DFT results

TaCl₅/fluorinated w-ZnO(101̄0) (11.9 F nm⁻²), coverage 0.75 per nm², reacted: split into TaCl4 (on F, O and Zn) and Cl (on Zn), 1 Ta-Cl bond opened by ωB97M-V//r2SCAN+rVV10 (remark: not checked against measurements; the surface is metastable, as it has a lower form; other products may be lower) -> adsorption energy of the reacted state relative to the gas-phase molecule (negative if exothermic) -2.65 eV
amorphous Al₂O₃ with 7.2 OH/nm², reaction O-H* + Mo(PhEt)2 → O-Mo(PhEt)(PhEt·H)* (Mo(PhEt)2 = bis(ethylbenzene)molybdenum) at a full inhibitor layer of acetylacetone (enol) (bound by Hacac + OH* → C5H7O2* + H2O; 3.6 per nm²), surface cell area 1.11 nm² by optB88-vdW//r2SCAN+rVV10 (remark: not checked against measurements; one patch of a glass that a learned potential made; the slab has a lower form) -> reaction energy with the products still adsorbed, referenced to the separated reactants 2.02 eV
amorphous HfO₂ with 7.5 HCl nm⁻² adsorbed on the clean surface, reaction HCl(g) → HCl(surface, split or whole), 1.20 nm² supercell by HSE06//r2SCAN+rVV10 (remark: not checked against measurements; a rebuilt layer, which a real surface needn't reach; one patch of a glass that a learned potential made) -> cumulative average reaction energy up to this coverage, starting from zero -1.09 eV, mean reaction energy between 5.0 nm⁻² and this coverage -0.46 eV
α-cristobalite SiO2(101) with 4.9 single silanols per nm², C atom (in a molecule with no bond to the surface; bonded to 3 H and S) of intact adsorbed MeSO3H, coverage 0.61 per nm² by HSE06 ΔSCF on r2SCAN+rVV10 geometries (remark: not checked against measurements) -> C 1s binding energy shift with respect to C bound to 3 H and one S in gaseous methanesulfonic acid -0.84 eV